DFT results

Q: What does DFT (r2SCAN) give for amorphous 61.7Ta2O5·26.1TiO2·12.2Sc2O3 (remark: a learned potential made the glass)?
A: The total dielectric constant (electronic + ionic) is 20.897.

Task: estimate the DFT (r2SCAN) result for amorphous 86SiO2·14TiO2 (remark: a learned potential made the glass).
Answer: total dielectric constant (electronic + ionic) 4.559

Task: estimate the DFT (r2SCAN) result for amorphous 72.2SiO2·16.7GeO2·6.1B2O3·5La2O3 (remark: a learned potential made the glass).
Answer: total dielectric constant (electronic + ionic) 5.462

Task: estimate the DFT (r2SCAN) result for amorphous 46.5SiO2·37.2HfO2·16.3Ta2O5 (remark: a learned potential made the glass).
Answer: total dielectric constant (electronic + ionic) 11.500

Task: estimate the DFT (r2SCAN) result for amorphous 25.6La2O3·24.8Nb2O5·49.6TiO2 (remark: a learned potential made the glass).
Answer: total dielectric constant (electronic + ionic) 24.991

Task: estimate the DFT (r2SCAN) result for amorphous 60SiO2·40ZnO (remark: a learned potential made the glass).
Answer: total dielectric constant (electronic + ionic) 6.326

Task: estimate the DFT (r2SCAN) result for amorphous 69.3TiO2·30.7Nb2O5 (remark: a learned potential made the glass).
Answer: total dielectric constant (electronic + ionic) 26.398

Q: What does DFT (r2SCAN) give for amorphous Hf72Sr18Mg10 oxide (remark: a learned potential made the glass)?
A: The total dielectric constant (electronic + ionic) is 17.907.